compound; space group; method; bulk modulus [GPa]
orthorhombic FeCrZr; Cmcm; r²SCAN; 95